[PBEsol] tetragonal Ti₂Ge (101) [No. 140], 7.8 Å thick film: surface energy = 2.1 J/m²
[PBEsol] tetragonal CaRh₂GeP [No. 107]: volume = 16 Å³/atom